Calculated properties

With r²SCAN, we obtain for aluminum-site manganese in rhombohedral perovskite LAO a N_unpaired (q = +1) of 3, a N_unpaired (q = 0) of 4, a N_unpaired (q = -1) of 5, an on-site magnetic moment of Mn in the +1 charge state, integrated over the PAW sphere of 2.73 Bohr magnetons, an on-site magnetic moment of Mn in the 0 charge state, integrated over the PAW sphere of 3.60 Bohr magnetons and an on-site magnetic moment of Mn in the -1 charge state, integrated over the PAW sphere of 4.41 Bohr magnetons.

Calculations on gallium-site iridium in Ga7AlAs8 (F-43m) (alloy with ordered site occupancy, 4a crystallographic site with 4 adjacent arsenic atoms, 2.46 Å away on average) with r²SCAN (remark: the spin is unsure) yield a N_unpaired (q = +2) of 0.0, a N_unpaired (q = +1) of 1, a N_unpaired (q = 0) of 0.0, a N_unpaired (q = -1) of 1, an on-site magnetic moment of Ir in the +1 charge state, integrated over the PAW sphere of 0.41 Bohr magnetons and an on-site magnetic moment of Ir in the -1 charge state, integrated over the PAW sphere of 0.42 Bohr magnetons.

Calculations on yttrium-site chromium in trigonal yttrium oxyfluoride with r²SCAN yield a N_unpaired (q = +3) of 0.0, a N_unpaired (q = +2) of 1, a N_unpaired (q = +1) of 2, a N_unpaired (q = 0) of 3, a N_unpaired (q = -1) of 4 and a N_unpaired (q = -2) of 3.

Calculations on Sb on Mg's site in MgZn7Se8 (F-43m) (an ordered alloy) with r²SCAN yield a N_unpaired (q = +2) of 1, a N_unpaired (q = +1) of 0.0, a N_unpaired (q = 0) of 1, an on-site magnetic moment of Sb in the +2 charge state, integrated over the PAW sphere of 0.10 Bohr magnetons and an on-site magnetic moment of Sb in the 0 charge state, integrated over the PAW sphere of 0.31 Bohr magnetons.